* PdSeO4 [C2/c], Ag substituting for Pd, 25% Ag: PW91 total magnetization of the cell 1 μ_B, largest local spin magnetic moment μ_spin 0.307 μ_B
* TaNb2C3 [#71], (010) face, film 4.5 angstroms in thickness: DFT-PBE (remark: doubtful: the k-mesh, or the interpolation on it, may be too coarse) average DOS within approximately ±0.2 eV of the Fermi level 0.371 states/eV per atom
* ordered AlTe0.5Se0.5 [#160], atomically thin sheet, 2-layer: PBE+D3(BJ) energy of cleavage 0.30 J/m2
* ordered In0.5Ga0.5P [#156], (11-20) face, film 4.0 angstroms in thickness: revPBE VBM depth below vacuum 5.60 eV
* Na4Zn3HgAs4 [#121]: DFT-PBEsol transverse wave speed c_T in a polycrystalline solid 1.899 km/s, Θ_D (elastic) 229.6 K
* α-TiCl3 [R-3], neutral Ti vacancy, 32-atom cell, Ti-rich: DFT (LDA) (remark: doubtful: it includes the strain energy of another functional's geometry) formation enthalpy 2.88 eV
* ordered Sr0.5Ca0.5H2 [#26]: DFT (LDA) calculated band gap 2.73 eV
* CaCd2C3N6 [C2/m], (010) surface, 16.0 Å film: PBE0@PBE calculated band gap 4.42 eV
* In2Ga3AlP6 [#8]: GFN1-xTB (tight binding) incompressibility 71 GPa
* ReNCl4 [#79], W-on-Re substitution, 1 out of 4: r2SCAN+rVV10 calculated largest energy gap near the Fermi level 0.955 eV, calculated HOMO-LUMO energy gap ΔE_HL 0.000 eV
* WMo2Si6 [C222], neutral Si-on-W antisite, 36-atom cell, from the pure elements: DFT-PBEsol formation enthalpy 4.32 eV
* TiMoAl6 [#12], neutral Al vacancy (next to 8 Al, 2 Mo and 2 Ti), 24 atoms per supercell: DFT (r2SCAN) average displacement of first-nearest-neighbor atoms away from the defect site -0.019 Å, maximum atomic displacement in the host lattice 0.098 Å
* CO2 [P3121], (0001) surface, 6.1 Å film: PBE0@PBE calculated band gap 8.11 eV
* HfTi6N7 [#139], S-on-N substitution (site 3 of 4), 14.3% S substitution: DFT (r2SCAN) lattice parameter along the a axis 3.049 Å, cell parameter along the c axis 33.03 Å, average distance from the dopant site to its 6 nearest neighbors 2.592 Å, ΔV/V (per-atom volumes) 10.95 %
* Cu2FeSnS4 [Fmm2], Ge substituting for Sn, 1 in 4: DFT (r2SCAN) (remark: doubtful: it includes the strain energy of another functional's geometry) substitution energy 0.11 eV
* awaruite (Ni3Fe), (111) face, film 6.1 angstroms in thickness: DFT-PBE net magnetic moment μ 1.27 μ_B/atom
* GeBi4Te7 [#164], neutral Bi vacancy (site 1 of 2), 36-atom supercell, elemental reference states: PET-OMat-S (machine-learned potential) (remark: doubtful: it includes the strain energy of another functional's geometry) formation enthalpy 1.82 eV
* BeO [#136], (110) face, film 8.2 angstroms in thickness: HSEsol (remark: doubtful: the cell's symmetry or starting geometry may have kept it from a lower structure) calculated band gap 3.35 eV; vs experimental value: bulk BeO (wurtzite, P63mc): band gap 10.63 eV (77 K, direct)
* Na2PtH6 [#225]: DFT (r2SCAN) calculated smallest direct gap 4.716 eV
* FeCo3 [#221], (111) face, film 4.0 angstroms in thickness: vdW-DF-cx average DOS within approximately ±0.2 eV of the Fermi level 1.291 states/eV per atom, spin polarization ratio near the Fermi energy -79.63 %, largest local spin magnetic moment μ_spin 2.904 μ_B
* ordered Sc0.5Al0.5N [#166], (11-20) face, film 6.1 angstroms in thickness: DFT-PBE electron affinity χ 2.54 eV
* Ti4NbN5 [#166], O-on-N substitution (site 2 of 3), 6.67% O substitution: DFT-PBE lattice parameter along the a axis 3.024 Å, cell parameter along the c axis 37.41 Å, average distance from the dopant site to its 6 nearest neighbors 2.243 Å, ΔV/V (per-atom volumes) 0.460 %
* Mg2ZnO3 [P-3m1], Ga substituting for Zn, 1 in 4: PBE0 (remark: doubtful) total magnetization of the cell 0.500 μ_B, largest local spin magnetic moment μ_spin 0.216 μ_B
* WC-type NbN, neutral Nb vacancy, 36 atoms per supercell: DFT (r2SCAN) average displacement of first-nearest-neighbor atoms away from the defect site 0.112 Å, maximum atomic displacement in the host lattice 0.164 Å
* InGa5P3As3 [Pm], Ge substituting for P (site 2 of 3), 1 in 6: DFT-PBEsol lattice parameter along the a axis 5.627 Å, unit cell dimension b 3.973 Å, cell parameter along the c axis 12.02 Å, average distance from the dopant site to its 4 nearest neighbors 2.420 Å, ΔV/V (per-atom volumes) 1.099 %
* IrCo2Ni [P3m1]: DFT-PBE average DOS within approximately ±0.4 eV of the Fermi level 1.186 states/eV per atom, spin polarization ratio near the Fermi energy -28.67 %, largest local spin magnetic moment μ_spin 1.724 μ_B
* Fe2CoPt [#71], (010) face, film 8.5 angstroms in thickness: DFT-PBE average DOS within approximately ±0.2 eV of the Fermi level 1.015 states/eV per atom, spin polarization ratio near the Fermi energy -68.11 %, largest local spin magnetic moment μ_spin 2.955 μ_B
* NbMoS3 [P21/m]: rVV10 (remark: doubtful: it includes the strain energy of another functional's geometry) formation energy from the elements -1.02 eV atom⁻¹
* ordered In0.5Ga0.5Bi [#115], (001) face, film 19.0 angstroms in thickness: DFT (LDA) surface energy γ 0.34 J/m2
* ordered Cd0.5Zn0.5Te [#156], (11-20) face, film 8.8 angstroms in thickness: DFT-PBE VBM depth below vacuum 5.36 eV
* ScIn2GaN4 [#166], (11-20) face, film 4.8 angstroms in thickness: DFT (LDA) electron work function 4.59 eV
* SnS2 [#227], (001) face, film 5.3 angstroms in thickness: DFT-PBE mean nearest-neighbour distance 2.494 Å, extent of the slab's atomic coordinates along the surface normal 3.009 Å, separation of the closest pair of atoms 2.480 Å